Li2Mg4Ni9P3 (#166) / DFT (r2SCAN) / formation enthalpy -0.47 eV/atom
zinc-blende BeS (F-43m) / hybrid DFT (HSE06) / formation enthalpy -1.20 eV/atom [expt.: formation enthalpy = -56.1 kcal/mol (sphalerite, powder)]